According to r²SCAN with HSE06 band edges, a Si substitutional on N in alpha-GaN (remark: an unsure finite-size correction; the host's gap may be too narrow; this method missed its lab check) has a transition level above valence band (+5/+2) of 0.67 eV and a transition level below conduction band (+5/+2) of 2.55 eV.
According to TASK on r²SCAN geometries, Zr-doped InGaZnO4 (R3m, 6.25% of Ga sites, 7.7×10²⁰ cm⁻³) (Ga and Zn on separate crystal planes, periodically arranged neutral dopants, cell fixed to the undoped r2SCAN one, spin-orbit interaction omitted) (remark: not checked against measurements) has a mean energy of the Zr d level in the conduction band (above the valence band edge) of 5.48 eV, a bottom of the Zr d level in the conduction band (above the valence band edge) of 5.18 eV, a top of the Zr d level in the conduction band (above the valence band edge) of 5.78 eV, a filling of the Zr d level in the conduction band of 0.0 % and a share on Zr of the Zr d level in the conduction band of 58 %.
According to PBEsol + Landauer transport, Ti at the Σ9 (221)[1-10] symmetric tilt boundary in face-centred cubic Rh (solute in place of Rh, solute density per area 4.62 nm⁻²) (remark: the same calculation in r2SCAN missed its lab check on pure metals' clean boundaries; may not be converged) has a specific resistance added to the clean boundary's of 0.229 fΩ m², a specific resistance of 0.636 fΩ m², a mean electron reflection probability of 58.8 % and a Landauer conductance per area of 0.9249 ×10¹⁵ S/m².
According to LAK on r²SCAN geometries, GaAs (F-43m) with N on 1.56% of the As sites (3.4×10²⁰ cm⁻³) (periodic array of neutral dopants, at the undoped r2SCAN lattice, no spin-orbit coupling) (remark: not checked against measurements) has an energy of the conduction valley at L relative to the band edge (undoped host) of 0.271 eV.
According to r²SCAN+rVV10, the reaction Cu* + TiCl4(g) → [1 Ti in Cu's place, with 3 Cl adsorbed]* + CuCl(g) at a top Cu atom (originally bonded to 1 O) on bare Cu2O(111) (1.24 nm² cell) (remark: not checked against measurements; a state may be metastable) has a reaction energy of the conversion of -1.16 eV.
According to CCSD(T)//ωB97X-D3(BJ), the gas-phase dissociative electron attachment e⁻ + SnMe(NH2) → SnMe⁻ + NH2 (remark: not checked against measurements) has a thermochemical threshold energy at 0 K of 2.33 eV.
At the transition-state theory on optB88-vdW//r²SCAN+rVV10 level, the reaction CH3O3S* + H2 → MeSO3H + H* at a full inhibitor layer of methanesulfonic acid (bound by MeSO3H → CH3SO3* + ½ H2; 5.7 per nm²) on clean Ru(0001) surface (lateral cell area 1.57 nm², under 10 Pa of gas) (remark: r2SCAN+rVV10 missed its lab check on layers' densities and losses; a higher saddle may lie on the way; the reference surface relaxed to a lower form) shows a Arrhenius activation energy of the reaction from the adsorbed state (250 °C) of 1.36 eV, a log10 of the rate constant of the reaction from the adsorbed state in s⁻¹ (250 °C) of -0.2, a log10 of the reverse rate constant in s⁻¹ (250 °C) of 12.5 and a log10 of the reaction probability per collision (250 °C) of -14.6.
At the transition-state theory on ωB97M-V//r²SCAN+rVV10 level, the reaction aniline → aniline* (which only swaps a proton with the surface) on a-TiO2 slab with 4.1 surface OH per nm² (lateral cell area 1.46 nm², under 10 Pa of gas) (remark: r2SCAN+rVV10 missed its lab check on sticking probabilities; one patch of a glass that a learned potential made; the saddle may be that of another motion; the step only swaps a proton, and leaves the molecule whole; with estimated vibrations) shows a log10 of the rate constant of the reaction from the adsorbed state in s⁻¹ (250 °C) of 0.4.
According to optB88-vdW//r²SCAN+rVV10, the reaction Mo(C6H6)2 → Mo(C6H6)* + C6H6 on AlN(0001), with NH2 on three in four of the top Al atoms and NH3 on the rest (1.00 nm² cell) (remark: r2SCAN+rVV10 missed its lab check on barriers; a lower path may exist; a structure isn't fully relaxed; from a constrained structure, not a true saddle; the polar slab has an unscreened field) has a transition-state energy (relative to the separated reactants) of 1.12 eV.
According to harmonic transition-state theory on rev-vdW-DF2, surface decomposition of AlH2Br* to AlHBr* + H* on the Al termination of Al3Ta(110) (remark: this method missed its lab check on barriers) has a log10 of the forward rate constant in s⁻¹ (200 °C) of 6.3, a log10 of the forward rate constant in s⁻¹ (300 °C) of 7.6, a log10 of the forward rate constant in s⁻¹ (400 °C) of 8.6 and a log10 of the reaction probability per collision from the gas (300 °C) of 0.0.
According to optB88-vdW//rev-vdW-DF2, CCHCHCHCC(ads) → CCCHCHCC(ads) + H(ads) on the Mo(111) surface (remark: the same calculation in rev-vdW-DF2 missed its lab check) has an activation barrier from the adsorbed reactant of 0.76 eV.
According to PBEsol ΔSCF on r²SCAN+rVV10 geometries, a C atom (bonded to 3 H and N; one of 8 alike) of intact adsorbed Zr(NMe2)4 on (OH + H)/Si(100)-(2×1) (one pair per dimer, all OH on one side of the row) (θ = 0.85 nm⁻²) (remark: its lab check passed, but had no case like this; at best metastable, as a reacted form is lower) has a core-level C 1s binding energy (from the vacuum level of the adsorbate-free surface, calibrated to one measured line) of 289.52 eV.
According to ωB97X-D3(BJ), the gas-phase protolysis Ni(CH2CHCH2)Cp + HCOOH → Ni(CH2CHCH2)(HCOO) + CpH has an activation entropy at 298 K and 1 bar (from separated reactants, singlet path) of -173.3 J/(mol K) and a zero-point contribution to the activation enthalpy (from separated reactants, singlet path) of -10.5 kJ/mol.
At the DFT-PBEsol level, the perovskite modification of SrTiO3 ((110) film at -1% biaxial strain, space group Cm, pseudocubic axes a ≤ b, single domain at 0 K and fixed strain) (remark: the same calculation in r2SCAN+rVV10 missed its lab check; functionals disagree on whether it's polar; seems to include a switch that may be irreversible; the cell is polar, so this may be a frozen ferroelectric's response; its symmetry isn't settled; omits the quantum motion that keeps real SrTiO3 non-polar) shows a permittivity between fields of ±1 MV/cm (normal to the film) of 270, a polarization induced by 1 MV/cm (normal to the film, in the stiffer sense) of 11.86 μC/cm² and an energy density stored at 1 MV/cm (normal to the film, in the stiffer sense) of 4.71 J/cm³.
According to DFT (r2SCAN), Se on O's site in InGaZnO4 (P2/m) (Ga and Zn ordered in rows, charge +2, on the O site with 2 Ga at 1.90 Å and 2 Zn at 1.99 to 2.34 Å) has a Bader charge of O (one atom 1.8 Å from the defect's centre) of -1.12 e, a Bader charge of Zn (one atom 2.3 Å from the defect's centre) of 1.19 e, a Bader charge of Ga (mean over 2 atoms 2.4 Å from the defect's centre) of 1.79 e, a Bader charge of O (mean over 2 atoms 2.9 Å from the defect's centre) of -1.30 e, a Bader charge of Zn (one atom 3.0 Å from the defect's centre) of 1.29 e and a Bader charge of O (mean over 5 atoms 3.1 Å from the defect's centre) of -1.28 e.
According to ωB97M-V//ωB97X-D3(BJ), the gas-phase dissociative ionization e⁻ + GeF3Br → GeF2Br + F⁺ + 2 e⁻ (remark: not checked against measurements) has a thermochemical threshold energy at 0 K of 22.54 eV.